DFT results

Formula; Space group; Theory; Result
InLiOF2; Pnma; HSE06 with spin-orbit coupling; calculated band gap 4.62 eV
CsAlO(TeO3); Pnma; r2SCAN meta-GGA; E_form -2.10 eV/atom
La7PmBi7O32I; P1; r2SCAN meta-GGA; volume 14.8 Å³ per atom
CdSiN2; Pna21; PBEsol with ACBN0's U's; mean Hubbard parameter U for the p states of the most electronegative anion (ACBN0) 5.0 eV